Computed values

- trigonal Ti8Ga4CN3 [P-3m1, no. 164]: MACE-MPA-0 (machine-learned potential) single-crystal elastic constant C44 99.68 GPa, νH 0.226
- rhombohedral Ni6Zn8Ga [R-3, no. 148]: PET-OMat-S (machine-learned potential) single-crystal elastic constant C44 32.79 GPa, νH 0.337, longitudinal wave velocity of the polycrystalline aggregate 4.681 km s⁻¹, transverse sound velocity vt of the polycrystalline aggregate 2.319 km s⁻¹, Debye characteristic temperature from elastic data 321.4 K
- tetragonal ordered W2.5Mo0.5Al [P-4m2, no. 115]: PET-OMat-S (machine-learned potential) single-crystal elastic constant C44 90.02 GPa, νH 0.290, longitudinal wave velocity of the polycrystalline aggregate 5.271 km s⁻¹, transverse sound velocity vt of the polycrystalline aggregate 2.869 km s⁻¹, Debye characteristic temperature from elastic data 381.3 K
- tetragonal Cs2CuMnCl6 [I4/mmm, no. 139]: DFT-PBEsol single-crystal elastic constant C44 16.62 GPa, maximum local spin moment 3.721 μ_B, νH 0.207, longitudinal wave velocity of the polycrystalline aggregate 2.849 km s⁻¹, transverse sound velocity vt of the polycrystalline aggregate 1.732 km s⁻¹, Debye characteristic temperature from elastic data 194.1 K
- hexagonal HfRu6Zn [P-6m2, no. 187]: MACE-MPA-0 (machine-learned potential) single-crystal elastic constant C44 57.53 GPa, maximum phonon frequency at Γ (simulation cell) 201.2 1/cm, νH 0.367, longitudinal wave velocity of the polycrystalline aggregate 4.828 km s⁻¹, transverse sound velocity vt of the polycrystalline aggregate 2.213 km s⁻¹, Debye characteristic temperature from elastic data 301.8 K
- tetragonal Hf2TiGe2 [P4/mbm, no. 127]: PET-OMat-S (machine-learned potential) single-crystal elastic constant C44 105.3 GPa, maximum phonon frequency at Γ (simulation cell) 271.1 1/cm, νH 0.260, longitudinal wave velocity of the polycrystalline aggregate 4.811 km s⁻¹, transverse sound velocity vt of the polycrystalline aggregate 2.739 km s⁻¹, Debye characteristic temperature from elastic data 345.3 K
- rhombohedral Ni3AgAl4 [R3m, no. 160]: SevenNet-0 (machine-learned potential) single-crystal elastic constant C44 24.73 GPa, νH 0.379, longitudinal wave velocity of the polycrystalline aggregate 5.069 km s⁻¹, transverse sound velocity vt of the polycrystalline aggregate 2.241 km s⁻¹, Debye characteristic temperature from elastic data 308.4 K
- Ag9Cu [P4/mmm]: EAM (force field) single-crystal elastic constant C44 48.69 GPa, νH 0.366, longitudinal wave velocity of the polycrystalline aggregate 3.825 km s⁻¹, transverse sound velocity vt of the polycrystalline aggregate 1.756 km s⁻¹, Debye characteristic temperature from elastic data 231.1 K
- orthorhombic Pd2Au2Zn [Fmmm, no. 69]: PET-OMAD-S (machine-learned potential) single-crystal elastic constant C44 68.24 GPa, νH 0.379, longitudinal wave velocity of the polycrystalline aggregate 3.910 km s⁻¹, transverse sound velocity vt of the polycrystalline aggregate 1.728 km s⁻¹, Debye characteristic temperature from elastic data 234.7 K
- Y2CuAl3 [P63/mmc]: SevenNet-l3i5 (machine-learned potential) single-crystal elastic constant C44 29.96 GPa, νH 0.316, longitudinal wave velocity of the polycrystalline aggregate 5.017 km s⁻¹, transverse sound velocity vt of the polycrystalline aggregate 2.604 km s⁻¹, Debye characteristic temperature from elastic data 322.5 K
- hexagonal K2HfH6 [P-62m, no. 189]: PET-OMAD-S (machine-learned potential) single-crystal elastic constant C44 21.46 GPa, νH 0.198, longitudinal wave velocity of the polycrystalline aggregate 4.223 km s⁻¹, transverse sound velocity vt of the polycrystalline aggregate 2.592 km s⁻¹, Debye characteristic temperature from elastic data 370.0 K
- tetragonal ZrPd2Al5 [I4/mmm, no. 139]: EAM (force field) (remark: doubtful: it relaxed to a cell whose proportions differ from the given one's by over 8%) single-crystal elastic constant C44 29.00 GPa, νH 0.382, longitudinal wave velocity of the polycrystalline aggregate 4.814 km s⁻¹, transverse sound velocity vt of the polycrystalline aggregate 2.105 km s⁻¹, Debye characteristic temperature from elastic data 276.6 K
- ZrTiSi [I4/mmm]: PET-OMAD-S (machine-learned potential) single-crystal elastic constant C44 73.16 GPa, νH 0.279
- NaLiCaMgBr6 [R3]: PET-MAD-S 1.6 (machine-learned potential) single-crystal elastic constant C44 14.73 GPa, maximum phonon frequency at Γ (simulation cell) 251.7 1/cm, excess enthalpy over a mechanical mixture of R3 Li2CaMgBr6 and R3 Na2CaMgBr6 6.452 meV per atom, νH 0.283, longitudinal wave velocity of the polycrystalline aggregate 3.437 km s⁻¹, transverse sound velocity vt of the polycrystalline aggregate 1.891 km s⁻¹
- tetragonal MgRu2Al3 [P4/mmm, no. 123]: SevenNet-l3i5 (machine-learned potential) single-crystal elastic constant C44 43.57 GPa, νH 0.324, longitudinal wave velocity of the polycrystalline aggregate 5.665 km s⁻¹, transverse sound velocity vt of the polycrystalline aggregate 2.890 km s⁻¹, Debye characteristic temperature from elastic data 388.7 K
- hexagonal La3NiIn3Ge2 [P-62m, no. 189]: MACE-MPA-0 (machine-learned potential) single-crystal elastic constant C44 46.09 GPa, νH 0.279, longitudinal wave velocity of the polycrystalline aggregate 3.803 km s⁻¹, transverse sound velocity vt of the polycrystalline aggregate 2.106 km s⁻¹, Debye characteristic temperature from elastic data 240.2 K
- hexagonal LaNi4Ga6 [P-6m2, no. 187]: SevenNet-0 (machine-learned potential) single-crystal elastic constant C44 29.03 GPa, maximum phonon frequency at Γ (simulation cell) 218.5 1/cm, νH 0.393, longitudinal wave velocity of the polycrystalline aggregate 4.437 km s⁻¹, transverse sound velocity vt of the polycrystalline aggregate 1.864 km s⁻¹, Debye characteristic temperature from elastic data 252.2 K
- tetragonal ordered Cd0.25Zn0.75Se [I-42m, no. 121]: DFT-r2SCAN single-crystal elastic constant C44 35.58 GPa, νH 0.318, longitudinal wave velocity of the polycrystalline aggregate 4.220 km s⁻¹, transverse sound velocity vt of the polycrystalline aggregate 2.180 km s⁻¹, Debye characteristic temperature from elastic data 251.9 K
- RbNaHg2Br6 [R-3]: PET-OMat-S (machine-learned potential) single-crystal elastic constant C44 2.71 GPa, νH 0.385, longitudinal wave velocity of the polycrystalline aggregate 1.791 km s⁻¹, transverse sound velocity vt of the polycrystalline aggregate 0.774 km s⁻¹, Debye characteristic temperature from elastic data 76.75 K
- rhombohedral Sc4Ir2Pt [R-3m, no. 166]: PET-MAD-S 1.6 (machine-learned potential) single-crystal elastic constant C44 60.70 GPa, νH 0.324, longitudinal wave velocity of the polycrystalline aggregate 4.418 km s⁻¹, transverse sound velocity vt of the polycrystalline aggregate 2.255 km s⁻¹, Debye characteristic temperature from elastic data 282.8 K
- rhombohedral NaLiMgCoF6 [R3, no. 146]: DFT-HSE06 single-crystal elastic constant C44 39.22 GPa, maximum local spin moment 2.736 μ_B, excess enthalpy over a mechanical mixture of R3 Li2MgCoF6 and R3 Na2MgCoF6 14.21 meV per atom, νH 0.289, longitudinal wave velocity of the polycrystalline aggregate 6.080 km s⁻¹, transverse sound velocity vt of the polycrystalline aggregate 3.310 km s⁻¹
- rhombohedral PdNi2Sn4 [R-3m, no. 166]: MACE-MPA-0 (machine-learned potential) single-crystal elastic constant C44 45.30 GPa, νH 0.317, longitudinal wave velocity of the polycrystalline aggregate 4.043 km s⁻¹, transverse sound velocity vt of the polycrystalline aggregate 2.093 km s⁻¹, Debye characteristic temperature from elastic data 257.7 K
- rhombohedral CaZnAsH [R-3m, no. 166]: PET-OMat-S (machine-learned potential) single-crystal elastic constant C44 36.59 GPa, νH 0.206, longitudinal wave velocity of the polycrystalline aggregate 5.071 km s⁻¹, transverse sound velocity vt of the polycrystalline aggregate 3.085 km s⁻¹, Debye characteristic temperature from elastic data 385.9 K
- tetragonal BeCu2I4 [I-42m, no. 121]: SevenNet-0 (machine-learned potential) single-crystal elastic constant C44 15.07 GPa, νH 0.290, longitudinal wave velocity of the polycrystalline aggregate 2.591 km s⁻¹, transverse sound velocity vt of the polycrystalline aggregate 1.409 km s⁻¹, Debye characteristic temperature from elastic data 150.3 K
- tetragonal FeCo2Ni2 [I4mm, no. 107]: PET-OMat-S (machine-learned potential) single-crystal elastic constant C44 118.5 GPa, νH 0.282, longitudinal wave velocity of the polycrystalline aggregate 5.641 km s⁻¹, transverse sound velocity vt of the polycrystalline aggregate 3.107 km s⁻¹, Debye characteristic temperature from elastic data 464.2 K
- tetragonal MgBePb2P4 [I-4, no. 82]: DFT-HSE06 single-crystal elastic constant C44 46.24 GPa, νH 0.266, longitudinal wave velocity of the polycrystalline aggregate 4.669 km s⁻¹, transverse sound velocity vt of the polycrystalline aggregate 2.637 km s⁻¹, Debye characteristic temperature from elastic data 306.2 K
- AgGa3Al [P63mc]: PET-MAD-S 1.6 (machine-learned potential) single-crystal elastic constant C44 9.10 GPa, νH 0.425, longitudinal wave velocity of the polycrystalline aggregate 3.550 km s⁻¹, transverse sound velocity vt of the polycrystalline aggregate 1.279 km s⁻¹, Debye characteristic temperature from elastic data 168.5 K
- tetragonal Ti4MoNi [P4/mmm, no. 123]: SevenNet-0 (machine-learned potential) single-crystal elastic constant C44 32.09 GPa, νH 0.395, longitudinal wave velocity of the polycrystalline aggregate 5.533 km s⁻¹, transverse sound velocity vt of the polycrystalline aggregate 2.307 km s⁻¹, Debye characteristic temperature from elastic data 312.3 K
- HfWSi2C4 [P3m1]: PET-MAD-S 1.6 (machine-learned potential) (remark: doubtful: the cell is unstable against strain in DFT) single-crystal elastic constant C44 49.79 GPa, νH 0.310, longitudinal wave velocity of the polycrystalline aggregate 6.303 km s⁻¹, transverse sound velocity vt of the polycrystalline aggregate 3.307 km s⁻¹, Debye characteristic temperature from elastic data 477.5 K
- rhombohedral Ca2SCl2 [R-3m, no. 166]: r²SCAN+D3(BJ) single-crystal elastic constant C44 8.08 GPa, νH 0.257
- rhombohedral ordered Cd0.4Zn0.6S0.2Te0.8 [R3m, no. 160]: PET-OMAD-S (machine-learned potential) single-crystal elastic constant C44 12.98 GPa, νH 0.344, longitudinal wave velocity of the polycrystalline aggregate 3.478 km s⁻¹, transverse sound velocity vt of the polycrystalline aggregate 1.698 km s⁻¹, Debye characteristic temperature from elastic data 185.8 K
- Ru6Pt [R-3m]: PET-OMAD-S (machine-learned potential) single-crystal elastic constant C44 157.2 GPa, νH 0.258, longitudinal wave velocity of the polycrystalline aggregate 6.311 km s⁻¹, transverse sound velocity vt of the polycrystalline aggregate 3.603 km s⁻¹, Debye characteristic temperature from elastic data 499.5 K